| Formula | Space group | Case | Method | Remark | Electron band mass [m_0] | experiment |
|---|---|---|---|---|---|---|
| ordered Hf0.5Zr0.5O2 | P2_1/m | +1% biaxial strain in the (001) plane | DFT (PBEsol) | - | 0.85 | - |
| ordered Ba0.5Sr0.5ZrO3 | Pmm2 | +1.5% biaxial strain in the (001) plane | DFT (PBEsol) | - | 0.51 | - |
| Zr3Si3N8 | R-3m | +1.5% uniaxial strain along [11-20], other dimensions held | DFT (PBEsol) | - | 0.49 | - |
| AlSi2TaO8 | I-4m2 | - | revTPSS | - | 1.25 | - |
| Na2Zn2CSe | P4mm | - | PBE+D3(BJ) | - | 0.12 | - |
| Ti3Si5C8 | P-4 | on the lattice of Zr3Si5C8 | rSCAN | - | 0.76 | - |
| lonsdaleite (C) | P6_3/mmc | +1.6% biaxial strain in the (0001) plane | RPBE | - | 0.40 | unstrained C (diamond, Fd-3m): electron mass = 0.386 m_e (single crystal, conductivity, time-resolved cyclotron resonance) |
| I-AuBr | I4_1/amd | -1.5% biaxial strain in the (001) plane | optB88-vdW | - | 0.66 | - |
| GaAl5P6 | Cm | - | GLLB-SC | doubtful | 0.34 | - |
| SnSi5Ge6 | Cm | +2.4% uniaxial strain along [100], other dimensions held | GFN1-xTB (tight binding) | doubtful: the gap is so narrow that the bands may be inverted | 0.28 | - |
| CsReS4 | I4_1/amd | - | DFT (PBE) | - | 0.95 | - |
| SnO2 | C2/c | - | DFT (PBE) | - | 0.29 | SnO2 (P42/mnm): electron mass = 0.3 m_e (density-of-states) |